Simulation summary

We ran r²SCAN+U, with Gd³⁺ and U = 5 eV on rhombohedral GdCuO<sub>2</sub> (R-3m) (U: 5, valence: 3) and found that its band gap with the 4f electrons by r2SCAN+U is 2.69 eV.